Computed values

an isolated pair of neutral Se and Pb atoms (lowest electronic state found, head-on collision, by centre-of-mass energy) was studied in scalar-relativistic ωB97M-V (remark: not checked against measurements), where its distance of closest approach (at 300 eV) equals 0.953 Å, its distance of closest approach (at 1000 eV) equals 0.707 Å and its distance of closest approach (at 3000 eV) equals 0.516 Å. Vanadium (V, which isn't a vacancy) on Si's site in alpha-quartz SiO2 (space group P3221) (charge -1, spin 1, about C2 symmetry, nucleus: Si with 4 O at 1.58 to 1.63 Å, 3.16 Å from the atom with the most spin, mean of 2 alike, the higher in isotropic coupling's size of 2 such) was studied in PBEsol on HSE06 geometries, where its net spin on the atom (in its Voronoi cell) equals 0.007 electrons. an adlayer of Al(CH3) on Ru(10-15) (1.35 nm² cell) was studied in r2SCAN+rVV10//rev-vdW-DF2 (remark: not checked against measurements), where its mean formation energy per adsorbate (0.7 per nm², against Al(s), CH4(g) and H2(g)) equals -1.80 eV, its mean formation energy per adsorbate (3.0 per nm², against Al(s), CH4(g) and H2(g)) equals -1.68 eV, its mean formation energy per adsorbate (4.4 per nm², against Al(s), CH4(g) and H2(g)) equals -1.64 eV, its mean formation energy per adsorbate (8.9 per nm², against Al(s), CH4(g) and H2(g)) equals -1.34 eV and its mean formation energy per adsorbate (11.8 per nm², against Al(s), CH4(g) and H2(g)) equals -0.98 eV. The exchange of a solute Ge atom with a neighboring Au vacancy in Au (gold) (space group Fm-3m) (migration path of 2.92 Å, initial-to-final site vector (0, 0.5, 0.5) in crystal coordinates) was studied in RPBE (remark: not checked against measurements), where its energy barrier equals 0.21 eV. A vacancy of In next to a vacancy of P in zinc-blende InP (space group F-43m) (charge -1, spin 1/2, about C3v symmetry, nucleus: In with 3 P at 2.53 to 2.54 Å, with the most spin, mean of 3 alike) was studied in hybrid DFT (HSE06) (remark: this charge is never the stable one; the isotropic part lacks core polarization), where its isotropic ¹¹⁵In hyperfine coupling a equals 320 MHz and its axial ¹¹⁵In hyperfine coupling b (A∥ = a + 2b) equals 52.7 MHz. Within ωB97M-V//ωB97X-D3(BJ), the gas-phase dissociative ionization e⁻ + IrCp(CO)(NMe3) → IrCp(NMe3) + CO⁺ + 2 e⁻ (remark: not checked against measurements) is found to have a thermochemical threshold energy at 0 K of 16.92 eV. the gas-phase electron-impact dissociative ionization TeH + e⁻ → H⁺ + Te + 2e⁻ was studied in PBE0-D3(BJ)//ωB97X-D3(BJ) (remark: not checked against measurements), where its thermochemical threshold energy at 0 K equals 16.35 eV. Within scalar-relativistic PBE0, the technetium–lead neutral-atom pair in isolation (lowest state found, E(AB) − E(A) − E(B)) (remark: not checked against measurements; lacks spin-orbit coupling, which matters here) is found to have an interaction energy (1.1 Å apart) of 191.2 eV, an interaction energy (1.2 Å apart) of 126.3 eV, an interaction energy (1.3 Å apart) of 83.92 eV, an interaction energy (1.4 Å apart) of 55.88 eV, an interaction energy (1.5 Å apart) of 37.22 eV and an interaction energy (1.6 Å apart) of 24.28 eV.